Simulation summary

Q: What does DFT-PBE give for the (11-20) rhombohedral CdMnSe2 surface [R3m] (6.4 Å film)?
A: The largest spin moment on one atom is 4.308 μB.

Task: estimate the DFT-PBEsol result for the (100) monoclinic CoCu surface [C2/m] (4.0 Å film).
Answer: mean distance to the nearest neighbour 2.369 Å, distance between the film's outermost nuclei 2.120 Å and shortest distance between two atoms 2.291 Å